Calculated properties

At the hybrid DFT (HSE06) level, Li_Mg in Mg3CdTe4 (magnesium cadmium telluride) (P-43m) (an ordered alloy) shows a distance from the Li atom to its nearest neighbour, Te (charge +1) of 2.60 Å and a displacement of the Li atom from the lattice site (charge +1) of 0.55 Å.